Relaxed structures from a DFT study of N on Si's site at the Si core of the 90° Shockley partial in SiC (F-43m)

They can include metastable forms and reference structures, such as a clean host or a free molecule. Learned potentials proposed many of the starting structures, and made any amorphous part.

The defect in the dipole's cell (C288NSi287, charge +2, net moment 1 μB), relaxed in r2SCAN:
576
Lattice="15.0888 -15.1411 0.0158 16.9147 15.1411 -0.0209 0 0 12.3218" pbc="T T T"
C 12.057 -10.412 0.014
Si 13.838 -9.775 0.012
C 8.443 -7.878 0.021
C 13.824 -7.879 0.011
C 19.144 -7.876 0.005
Si 15.608 -7.252 0.008
Si 10.238 -7.235 0.014
C 15.642 -5.362 0.008
C 20.931 -5.388 0.008
C 10.263 -5.311 0.011
Si 22.702 -4.785 0.022
Si 6.623 -4.674 0.013
Si 12.082 -4.707 0.013
Si 17.431 -4.735 0.004
C 22.752 -2.901 0.023
C 27.849 -2.913 0.007
C 12.167 -2.807 0.018
C 17.53 -2.846 0.001
C 6.571 -2.739 0.006
Si 2.881 -2.201 0.01
Si 14.012 -2.197 0.01
C 2.631 -0.31 0.024
C 14.233 -0.308 0.018
Si 0.814 0.325 0
Si 16.061 0.325 -0.002
Si 6.113 0.412 0.025
C 16.261 2.212 -0.001
C 27.272 2.16 0.006
Si 18.073 2.843 -0.005
Si 29.047 2.832 -0.005
C 18.151 4.735 0
C 23.549 4.683 0.03
C 12.862 4.766 -0.002
Si 25.352 5.33 0.007
Si 14.631 5.382 -0.001
Si 19.951 5.356 0.005
C 9.344 7.246 -0.008
C 14.637 7.257 0.004
C 19.972 7.26 0.003
Si 11.109 7.86 0.015
Si 16.404 7.89 -0.001
Si 21.764 7.893 0.009
C 11.084 9.719 0.045
C 16.368 9.777 -0.005
C 21.749 9.811 -0.001
Si 12.831 10.36 0.004
Si 18.132 10.408 -0.007
C 18.039 12.3 -0.015
Si 14.474 12.91 -0.018
Si 10.778 0.56 0.118
Si 23.543 2.755 0.065
Si 24.523 -2.321 0.17
C 25.057 -0.498 0.606
N 8.934 0.751 0.647
C 26.592 -0.492 1.316
C 8.562 2.115 1.266
C 13.061 -12.933 1.547
C 20.049 -10.384 1.537
Si 16.509 -9.768 1.547
C 16.494 -7.884 1.546
C 21.788 -7.906 1.54
Si 18.264 -7.252 1.544
Si 23.551 -7.294 1.547
C 18.292 -5.372 1.544
Si 20.068 -4.757 1.545
Si 9.357 -4.652 1.536
Si 14.768 -4.728 1.549
C 20.146 -2.873 1.539
C 14.865 -2.835 1.55
C 9.387 -2.697 1.516
Si 16.686 -2.207 1.539
Si 11.284 -2.146 1.541
C 22.165 -0.383 1.487
C 16.91 -0.32 1.524
Si 3.469 0.347 1.547
Si 18.746 0.31 1.497
Si 30.179 0.314 1.511
C 3.287 2.228 1.533
C 13.615 2.225 1.539
C 18.95 2.198 1.527
Si 20.79 2.803 1.532
Si 5.008 2.899 1.505
Si 15.411 2.851 1.539
Si 10.231 2.957 1.501
C 15.487 4.737 1.54
C 20.844 4.709 1.543
C 26.245 4.668 1.541
C 10.216 4.791 1.523
Si 6.716 5.376 1.506
Si 11.994 5.386 1.538
Si 17.273 5.368 1.539
C 17.291 7.26 1.54
Si 13.751 7.877 1.545
Si 19.073 7.889 1.541
C 13.716 9.752 1.547
C 19.046 9.787 1.536
Si 15.466 10.397 1.536
Si 20.824 10.424 1.538
C 15.377 12.283 1.524
Si 17.115 12.93 1.523
C 16.903 14.823 1.518
Si 14.82 -12.292 1.55
C 14.744 -10.404 1.55
Si 11.131 -9.803 1.555
C 11.129 -7.882 1.553
Si 12.928 -7.25 1.552
Si 7.544 -7.234 1.562
C 23.544 -5.449 1.557
C 7.549 -5.292 1.553
C 12.96 -5.346 1.554
Si 25.293 -4.836 1.623
C 3.835 -2.816 1.554
Si 21.922 -2.273 1.552
Si 26.966 -2.327 1.554
Si 5.617 -2.167 1.562
C 5.349 -0.279 1.568
C 11.551 -0.261 1.57
Si 13.402 0.344 1.554
Si 26.27 2.727 1.553
Si 22.653 5.326 1.568
C 11.988 7.243 1.552
C 22.668 7.253 1.551
C 25.264 -2.994 1.714
C 24.383 2.107 1.656
Si 23.916 0.232 1.868
C 29.286 -0.334 3.011
Si 21.332 0.267 3.016
Si 27.404 0.266 2.963
Si 7.661 2.798 2.978
C 7.621 4.693 3.01
C 15.732 -12.925 3.088
Si 17.476 -12.281 3.087
C 12.054 -10.42 3.091
C 17.405 -10.403 3.085
Si 13.835 -9.779 3.089
Si 19.157 -9.764 3.078
C 8.441 -7.884 3.099
C 13.823 -7.884 3.089
C 19.138 -7.896 3.081
Si 15.607 -7.254 3.086
Si 20.902 -7.283 3.075
Si 10.234 -7.233 3.091
C 15.642 -5.365 3.086
C 20.906 -5.426 3.083
C 10.25 -5.298 3.087
Si 22.671 -4.847 3.089
Si 6.644 -4.664 3.1
Si 12.073 -4.699 3.092
Si 17.429 -4.736 3.083
C 22.674 -3.022 3.088
C 27.851 -2.901 3.101
C 12.141 -2.792 3.096
C 17.527 -2.849 3.079
C 6.628 -2.703 3.098
Si 2.878 -2.206 3.088
Si 14.002 -2.193 3.089
Si 19.32 -2.226 3.075
Si 8.527 -2.107 3.098
C 2.654 -0.309 3.083
C 14.228 -0.306 3.088
C 19.533 -0.338 3.053
Si 0.832 0.326 3.07
Si 16.069 0.325 3.072
Si 10.696 0.394 3.085
Si 5.977 0.453 3.104
C 16.267 2.21 3.073
C 21.653 2.155 3.095
C 27.248 2.165 3.065
C 5.893 2.271 3.055
C 10.98 2.264 3.066
Si 18.077 2.839 3.07
Si 29.036 2.821 3.061
Si 12.778 2.865 3.078
C 12.84 4.741 3.081
C 18.153 4.733 3.077
C 23.544 4.68 3.129
Si 25.351 5.325 3.088
Si 9.354 5.389 3.065
Si 14.619 5.368 3.08
Si 19.953 5.353 3.082
C 9.339 7.239 3.077
C 14.629 7.248 3.083
C 19.975 7.26 3.08
Si 11.11 7.848 3.099
Si 16.399 7.884 3.08
Si 21.768 7.894 3.088
C 11.092 9.698 3.127
C 16.364 9.773 3.076
C 21.759 9.819 3.079
Si 12.829 10.361 3.093
Si 18.128 10.405 3.074
C 18.037 12.298 3.064
Si 14.469 12.918 3.055
C 8.883 -0.285 3.223
Si 23.531 2.755 3.185
Si 24.355 -2.347 3.267
C 23.839 -0.514 3.732
C 22.297 -0.504 4.402
C 26.736 -0.379 4.547
C 13.048 -12.936 4.621
Si 14.815 -12.297 4.625
C 14.74 -10.407 4.629
C 20.053 -10.389 4.614
Si 11.15 -9.781 4.632
Si 16.506 -9.771 4.625
C 11.139 -7.872 4.629
C 16.491 -7.887 4.626
C 21.792 -7.909 4.604
Si 18.261 -7.256 4.619
Si 23.553 -7.285 4.631
Si 7.541 -7.245 4.642
Si 12.933 -7.246 4.628
C 18.287 -5.379 4.622
C 23.546 -5.433 4.641
C 7.544 -5.313 4.641
C 12.965 -5.345 4.626
Si 20.061 -4.77 4.619
Si 9.358 -4.682 4.646
Si 14.77 -4.727 4.625
C 20.131 -2.897 4.619
C 3.821 -2.828 4.628
C 14.87 -2.836 4.622
Si 21.903 -2.33 4.609
Si 26.961 -2.27 4.631
Si 5.596 -2.188 4.63
Si 16.686 -2.205 4.618
C 5.302 -0.289 4.638
C 16.906 -0.319 4.61
Si 3.46 0.346 4.62
Si 13.402 0.347 4.631
Si 18.724 0.313 4.597
Si 30.159 0.312 4.569
C 3.289 2.227 4.609
C 13.621 2.226 4.616
C 18.938 2.202 4.613
C 8.464 2.313 4.613
Si 15.416 2.85 4.613
Si 20.769 2.816 4.619
Si 26.341 2.806 4.638
Si 5.014 2.892 4.62
Si 10.221 2.946 4.619
C 15.489 4.737 4.619
C 20.835 4.716 4.627
C 26.28 4.711 4.623
C 10.221 4.789 4.612
Si 6.721 5.366 4.573
Si 11.994 5.387 4.627
Si 17.274 5.365 4.618
C 11.991 7.245 4.637
C 17.29 7.257 4.619
C 22.662 7.253 4.633
Si 13.753 7.875 4.626
Si 19.071 7.883 4.62
C 13.72 9.747 4.626
C 19.041 9.782 4.615
Si 15.467 10.4 4.615
Si 20.817 10.412 4.618
C 15.377 12.29 4.601
Si 17.117 12.932 4.601
C 16.905 14.825 4.581
Si 25.303 -4.824 4.682
C 25.279 -2.973 4.738
C 9.381 -2.755 4.663
Si 11.271 -2.153 4.655
C 11.523 -0.256 4.656
Si 8.43 0.504 4.701
C 24.558 2.141 4.741
Si 22.645 5.334 4.65
Si 24.987 0.259 4.953
Si 21.503 0.258 6.046
Si 20.914 -7.262 6.15
C 19.615 -0.34 6.099
C 29.37 -0.336 6.125
Si 16.072 0.325 6.146
Si 27.57 0.266 6.08
C 21.684 2.155 6.136
Si 7.589 2.965 6.133
C 7.586 4.8 6.129
C 18.042 12.303 6.146
Si 14.476 12.911 6.143
C 15.726 -12.925 6.164
Si 17.47 -12.282 6.166
C 12.058 -10.412 6.174
C 17.407 -10.4 6.161
Si 13.838 -9.775 6.171
Si 19.158 -9.748 6.153
C 8.442 -7.886 6.183
C 13.823 -7.878 6.17
C 19.145 -7.878 6.155
Si 15.608 -7.251 6.167
Si 10.241 -7.248 6.174
C 15.641 -5.36 6.167
C 20.931 -5.389 6.159
C 10.269 -5.336 6.168
Si 22.702 -4.785 6.179
Si 6.598 -4.716 6.18
Si 12.084 -4.715 6.168
Si 17.43 -4.734 6.162
C 22.752 -2.901 6.182
C 27.85 -2.911 6.167
C 6.522 -2.819 6.18
C 12.178 -2.815 6.164
C 17.528 -2.844 6.16
Si 2.886 -2.204 6.173
Si 8.317 -2.182 6.157
Si 14.02 -2.195 6.162
Si 19.33 -2.223 6.15
C 2.668 -0.308 6.171
C 7.763 -0.319 6.167
C 14.26 -0.309 6.153
Si 0.83 0.326 6.152
Si 6.038 0.372 6.219
C 16.267 2.212 6.154
C 27.273 2.16 6.166
C 5.887 2.255 6.156
C 11.078 2.361 6.16
Si 18.074 2.842 6.152
Si 23.542 2.753 6.226
Si 29.048 2.832 6.155
Si 12.834 2.912 6.162
C 18.15 4.733 6.16
C 23.547 4.679 6.191
C 12.87 4.773 6.164
Si 25.351 5.326 6.168
Si 9.352 5.408 6.15
Si 14.635 5.386 6.162
Si 19.948 5.351 6.165
C 9.344 7.252 6.157
C 14.64 7.261 6.165
C 19.966 7.251 6.164
Si 11.11 7.864 6.179
Si 16.405 7.892 6.16
Si 21.754 7.878 6.17
C 11.085 9.722 6.207
C 16.368 9.779 6.156
C 21.73 9.783 6.162
Si 12.832 10.362 6.165
Si 18.132 10.409 6.155
Si 24.523 -2.321 6.33
Si 10.909 0.521 6.27
C 25.056 -0.497 6.766
Si 8.793 0.529 7.415
C 26.593 -0.49 7.476
C 9.409 -2.745 7.647
C 22.163 -0.382 7.648
C 8.461 2.339 7.636
C 13.063 -12.932 7.706
Si 14.822 -12.293 7.709
C 14.746 -10.404 7.709
C 20.037 -10.365 7.688
Si 11.133 -9.804 7.717
Si 16.511 -9.769 7.705
C 11.131 -7.885 7.717
C 16.495 -7.884 7.705
C 21.779 -7.873 7.694
Si 12.929 -7.25 7.714
Si 18.265 -7.251 7.7
Si 23.55 -7.28 7.708
Si 7.544 -7.241 7.725
C 18.293 -5.371 7.701
C 23.544 -5.438 7.717
C 7.55 -5.303 7.716
C 12.961 -5.345 7.715
Si 20.068 -4.756 7.702
Si 9.368 -4.678 7.689
Si 14.768 -4.726 7.71
C 20.145 -2.873 7.698
C 3.827 -2.819 7.721
C 14.865 -2.83 7.711
Si 21.921 -2.272 7.712
Si 26.968 -2.324 7.715
Si 5.602 -2.157 7.736
Si 11.327 -2.155 7.694
Si 16.687 -2.204 7.7
C 11.72 -0.289 7.738
C 16.91 -0.317 7.686
Si 3.473 0.347 7.732
Si 13.482 0.338 7.711
Si 18.746 0.31 7.658
Si 30.186 0.316 7.669
C 3.266 2.23 7.693
C 13.646 2.225 7.699
C 18.952 2.198 7.687
Si 26.271 2.727 7.714
Si 20.791 2.802 7.693
Si 4.979 2.914 7.679
Si 15.427 2.855 7.699
Si 10.215 2.972 7.688
C 15.496 4.74 7.701
C 20.844 4.707 7.704
C 26.245 4.666 7.703
C 10.226 4.811 7.697
Si 22.653 5.323 7.73
Si 6.696 5.422 7.664
Si 11.999 5.396 7.703
Si 17.277 5.37 7.7
C 22.667 7.249 7.713
C 11.994 7.253 7.715
C 17.292 7.261 7.701
Si 13.755 7.882 7.707
Si 19.072 7.889 7.702
C 13.719 9.757 7.708
C 19.043 9.787 7.698
Si 15.469 10.4 7.697
Si 20.821 10.422 7.7
C 15.38 12.287 7.684
Si 17.119 12.932 7.684
C 16.916 14.825 7.673
Si 25.295 -4.83 7.785
C 5.309 -0.264 7.784
C 24.383 2.107 7.818
C 25.265 -2.989 7.875
Si 23.915 0.233 8.029
C 9.109 -0.275 9.075
Si 27.406 0.268 9.122
C 17.402 -10.4 9.247
Si 19.151 -9.753 9.239
C 19.136 -7.887 9.242
Si 15.609 -7.253 9.247
Si 20.898 -7.268 9.239
C 15.643 -5.362 9.248
C 20.905 -5.415 9.245
Si 17.431 -4.736 9.244
C 22.674 -3.017 9.249
C 17.526 -2.848 9.242
Si 19.32 -2.227 9.237
Si 8.593 -2.112 9.209
C 19.531 -0.338 9.217
C 29.29 -0.332 9.169
Si 0.831 0.326 9.237
Si 16.082 0.328 9.248
Si 21.331 0.267 9.179
C 16.278 2.213 9.238
C 27.249 2.166 9.226
C 11.023 2.252 9.215
C 5.833 2.353 9.224
Si 18.084 2.841 9.233
Si 29.038 2.821 9.222
Si 12.8 2.869 9.231
Si 7.577 2.985 9.157
C 12.851 4.745 9.24
C 18.158 4.735 9.238
C 7.582 4.823 9.195
Si 9.348 5.421 9.227
Si 14.626 5.371 9.24
Si 19.957 5.357 9.243
C 9.342 7.265 9.239
C 14.633 7.251 9.244
C 19.979 7.265 9.242
Si 16.401 7.886 9.241
Si 21.773 7.901 9.248
C 16.366 9.774 9.238
C 21.766 9.83 9.239
Si 18.129 10.407 9.236
C 18.035 12.299 9.228
Si 14.471 12.921 9.216
C 15.723 -12.924 9.251
Si 17.466 -12.281 9.253
C 12.055 -10.419 9.253
Si 13.837 -9.779 9.25
C 8.443 -7.883 9.263
C 13.825 -7.882 9.251
Si 10.236 -7.232 9.256
C 10.255 -5.298 9.251
Si 22.671 -4.84 9.251
Si 12.077 -4.699 9.258
Si 6.653 -4.645 9.258
C 27.853 -2.897 9.262
C 12.152 -2.791 9.268
C 6.65 -2.665 9.256
Si 2.873 -2.2 9.254
Si 14.012 -2.188 9.256
C 2.641 -0.306 9.259
C 14.253 -0.302 9.277
Si 10.869 0.368 9.253
C 21.653 2.155 9.257
Si 23.531 2.756 9.347
C 23.545 4.681 9.291
Si 25.352 5.325 9.251
Si 11.113 7.86 9.26
C 11.095 9.708 9.288
Si 12.832 10.366 9.254
Si 24.356 -2.344 9.428
Si 5.998 0.507 9.36
C 23.839 -0.511 9.893
Si 8.126 0.56 10.367
C 22.297 -0.502 10.565
C 26.737 -0.377 10.707
Si 30.156 0.312 10.732
C 8.446 2.352 10.659
Si 10.202 2.934 10.736
Si 6.702 5.411 10.748
C 16.896 14.826 10.745
C 13.046 -12.936 10.785
Si 14.813 -12.296 10.789
C 14.74 -10.407 10.792
C 20.038 -10.361 10.788
Si 11.151 -9.779 10.795
Si 16.506 -9.77 10.788
C 11.14 -7.867 10.794
C 16.492 -7.886 10.789
C 21.784 -7.878 10.782
Si 18.262 -7.255 10.785
Si 23.551 -7.273 10.795
Si 7.544 -7.233 10.803
Si 12.934 -7.244 10.792
C 18.288 -5.378 10.786
C 23.547 -5.424 10.804
C 7.552 -5.292 10.799
C 12.965 -5.342 10.793
Si 20.062 -4.769 10.785
Si 25.304 -4.819 10.843
Si 9.361 -4.658 10.802
Si 14.771 -4.726 10.79
C 20.132 -2.896 10.782
C 3.826 -2.822 10.788
C 14.87 -2.835 10.791
C 9.397 -2.714 10.812
Si 21.904 -2.329 10.772
Si 26.962 -2.268 10.792
Si 16.687 -2.205 10.784
Si 5.594 -2.14 10.791
Si 11.279 -2.146 10.824
C 16.908 -0.318 10.786
Si 3.445 0.34 10.813
Si 18.725 0.314 10.765
Si 13.405 0.357 10.82
C 3.267 2.23 10.781
C 13.632 2.23 10.778
C 18.939 2.204 10.778
Si 20.771 2.818 10.782
Si 26.342 2.807 10.799
Si 4.979 2.922 10.773
Si 15.423 2.853 10.775
C 15.493 4.738 10.78
C 20.838 4.72 10.788
C 26.281 4.713 10.785
C 10.221 4.785 10.758
Si 22.647 5.339 10.812
Si 11.992 5.386 10.779
Si 17.277 5.368 10.779
C 11.991 7.245 10.795
C 17.293 7.259 10.781
C 22.666 7.262 10.794
Si 13.753 7.875 10.785
Si 19.074 7.888 10.781
C 13.721 9.747 10.787
C 19.046 9.785 10.776
Si 15.467 10.4 10.776
Si 20.824 10.425 10.777
C 15.375 12.289 10.763
Si 17.114 12.932 10.763
C 25.279 -2.97 10.899
C 5.226 -0.27 10.861
C 11.497 -0.246 10.881
C 24.559 2.143 10.902
Si 24.988 0.26 11.113
C 8.001 -0.089 12.233
Si 21.506 0.259 12.208
Si 27.569 0.265 12.243
Si 7.6 2.944 12.2
C 15.722 -12.925 12.332
Si 17.466 -12.28 12.331
C 17.404 -10.398 12.33
Si 19.154 -9.745 12.325
Si 20.913 -7.26 12.326
Si 19.331 -2.223 12.314
Si 8.382 -2.08 12.317
C 19.619 -0.34 12.263
C 29.367 -0.337 12.288
C 21.685 2.157 12.298
C 5.891 2.277 12.295
C 11.068 2.352 12.294
Si 12.826 2.906 12.311
C 7.595 4.784 12.283
Si 9.354 5.401 12.296
